r²SCAN run on underdense amorphous InGaZnO4 of density 5.53 g/cm³, O atom (bonded to 3 In and 1 Ga; 3.68 Å from the defect) at interstitial H (charge -1; as a hydroxyl; nearest metals Ga at 2.4 Å, Zn at 2.5 Å, Zn at 2.5 Å, Zn at 2.9 Å and Ga at 3.1 Å) (remark: such values missed their lab check; a learned potential made the glass; it may ionize in a larger cell; metals trap two of the electrons, and in HSE06 such forms are almost never as stable as charge +1; includes a lasting rearrangement of the glass) finished: ¹⁷O quadrupole coupling constant (C_Q) = -2.34 MHz, asymmetry ηQ of the quadrupole coupling tensor = 0.79